| Compound | Symmetry | Theory | Result |
|---|---|---|---|
| distorted trirutile Ta2CrO6 | - | r2SCAN+U | density 8.10 g/cm^3; decomposition energy (negative if stable) 22 meV per atom |
| AuTl3O6 | P-1 | r2SCANh | calculated bandgap energy 0.45 eV |
| (11-2)-oriented CuRh2Pr2 surface | C2/c | r2SCAN | E_surf 1.23 J m-2 |
| As3Se2S | P-3m1 | vdW-DF-cx | volume per atom 21.6 A^3/atom |